r²SCAN+SOC predicts that a neutral vacancy on the Al sublattice (V_{Al}) (site 3 of 3) in Al8CoHf2 in P4/mmm (33-atom supercell, elemental reference states) (remark: doubtful: it includes the strain energy of another functional's geometry) has a defect formation enthalpy ΔH_f of 2.00 eV.
HSE06 gives a Sb dopant on a Te site (Sb_{Te}) in Mg3Se2Te in Cc (1-in-8 replacement) a lattice constant a of 7.508 Å, a b lattice parameter of 13.04 Å, a c of 7.429 Å, a mean dopant–neighbour distance over the 4 closest atoms of 2.815 Å and a relative change in mean atomic volume of 0.122 %.
optB88-vdW gives Ba12AlZn2 in I4/m a density of states N(E) averaged over approximately E_F ± 0.4 eV of 1.018 states/eV per atom.
r2SCAN gives a Sn dopant on a Si site (Sn_{Si}) (site 1 of 2) in Zr2Si (dizirconium silicide) in P31m (1-in-9 replacement) a density of states N(E) averaged over approximately E_F ± 0.4 eV of 0.712 states/eV per atom.
PBEsol gives SbSiV in P4/nmm a second-order elastic constant C33 of 261.9 GPa, a second-order elastic constant C44 of 124.6 GPa, a Hill-averaged Poisson ratio of 0.180, a polycrystalline longitudinal sound velocity of 6.527 km/s, a shear sound speed (polycrystalline) of 4.078 km/s and an elastic Debye temperature θ_D of 530.5 K.
PBEsol predicts that Hf2N3Y2 in C2/m has a bulk modulus K of 167 GPa.
HSE06 predicts that a neutral vacancy on the F sublattice (V_{F}) (site 1 of 3) in F5LaZn in C2/c (28 atoms per supercell) has a largest displacement of a host atom of 0.168 Å.
r2SCAN gives an In dopant on an Al site (In_{Al}) (next to 1 N) in Al6C3N2 in R-3m (doped with 4.17% indium) a calculated E_LUMO − E_HOMO of 0.196 eV.
HSE06 predicts that the (001) surface of ScAlN2 in P4/nmm (8.4 Å film) has a surface energy of 0.99 J m⁻².
PBEsol predicts that a Ta dopant on a Ca site (Ta_{Ca}) (next to 12 Al, 3 Ca and 1 La) in Al8Ca3La in R3m (doped with 16.7% tantalum) has a density of states N(E) averaged over approximately E_F ± 0.4 eV of 0.514 states/eV per atom.
MACE-MPA-0 (machine-learned potential) gives CrGeMnV in F-43m (remark: without LO-TO splitting) a highest phonon wavenumber at q = 0 (without LO–TO splitting) of 252 cm^-1.
PBEsol gives a neutral vacancy on the Sr sublattice (V_{Sr}) in AuInPtSr in R3m (32-atom supercell, elemental reference states) a defect formation enthalpy ΔH_f of 3.56 eV.